Calculated properties

rev-vdW-DF2 predicts that Al(CH$_{2}$CHCH$_{2}$)(C$_{2}$H$_{5}$)* dissociation into Al(CH$_{2}$CHCH$_{2}$)* and C$_{2}$H$_{5}$* on the Al/Rh-terminated RhAl(110) surface (remark: the path may not begin at the reactant's pose) has an Al-C separation at the saddle point for the dissociating bond of 2.64 angstrom, an imaginary frequency of the transition state (magnitude, rigid slab) of 149 cm^-1, a net Bader charge of the adsorbate at the transition state of 0.41 e and a zero-point energy contribution to the forward activation barrier of -0.09 eV.